First-principles data

PdV2Ti2 (space group I4/mmm, tetragonal); r2SCAN meta-GGA; ε2 at 0.5 eV excluding the intraband (Drude) term: 97; ε2 at 0.75 eV excluding the intraband (Drude) term: 71; ε2 at 1 eV excluding the intraband (Drude) term: 52; ε2 at 1.25 eV excluding the intraband (Drude) term: 41; ε2 at 1.5 eV excluding the intraband (Drude) term: 41; ε2 at 2 eV excluding the intraband (Drude) term: 26
Be2MnPuH8 (space group P-31m, trigonal); r2SCAN meta-GGA; mean atoms-in-molecules (AIM) basin volume for Pu: 19.6 Å3; mean atoms-in-molecules (AIM) basin volume for Mn: 10.5 Å3; mean atoms-in-molecules (AIM) basin volume for Be: 1.8 Å3; mean atoms-in-molecules (AIM) basin volume for H: 6.8 Å3
Hf4C2BiTe (space group P-6m2); r2SCAN meta-GGA; hyperbolic window width: 0.00 eV; mean imaginary dielectric constant ε₂ due to interband transitions at wavelengths of 800 to 2500 nm: 32
Cu7Cr (space group Fm-3m, cubic); r2SCAN meta-GGA; unscreened free-carrier plasma energy ħω_p: 5.55 eV; first (lowest) plasmon energy: 10.69 eV; negative of the ratio of the real to the imaginary part of the permittivity at 633 nm: 0.78; total solar absorptance of an opaque surface: 30 %; luminous transmittance of a 10 nm thick film: 27 %; mean imaginary dielectric constant ε₂ due to interband transitions at wavelengths of 800 to 2500 nm: 46
Sn4RhNi3Sr2 (space group P-4m2, tetragonal); r2SCAN meta-GGA; mean atoms-in-molecules (AIM) basin volume for Sr: 18.6 Å3; mean atoms-in-molecules (AIM) basin volume for Ni: 18.0 Å3; mean atoms-in-molecules (AIM) basin volume for Rh: 22.6 Å3; mean atoms-in-molecules (AIM) basin volume for Sn: 24.2 Å3
PdAsO4·H2O (space group C2/c, monoclinic); r2SCAN meta-GGA; formation energy relative to the convex hull: 10 meV/atom; E_coh per atom: 3.83 eV atom⁻¹; density: 4.50 g/cm³
IrLa4Te2Se (space group P2/m, monoclinic); r2SCAN+rVV10; shear elastic modulus: 28.2 GPa; elastic modulus: 73.6 GPa; Poisson's ratio σ: 0.30; density: 7.26 g/cm³; bulk modulus −V(∂P/∂V): 62.3 GPa; A^U: 0.63
GaFe4Sc (space group F-43m, cubic); r2SCAN meta-GGA; local magnetic moment on Sc: -0.46 μB; local magnetic moment on Fe: 2.54 μB; local magnetic moment on Ga: -0.13 μB